First-principles data

## Al1 Ga1 Ni2 (space group Fm-3m)
r²SCAN results
formation energy from the elements: -0.52 eV atom⁻¹